When orthorhombic magnesium silver zinc sulfide (MgAgZn₂S₄) (Ama2) is calculated with PBEsol, the elastic Debye temperature θD is 257.3 K. We ran GW (G₀W₀@r2SCAN) on rhombohedral Sr₂NaO₂I (R3̄m) (lattice fixed to that of Sr₂AgO₂I) and found that its calculated minimum direct energy gap is 3.496 eV.